According to SCAN+rVV10, Hf2SnPtSe8 (space group P2/m) (-2.4% uniaxial strain along [100]) has a density of states within about 0.4 eV of the Fermi energy of 0.198 states/eV per atom.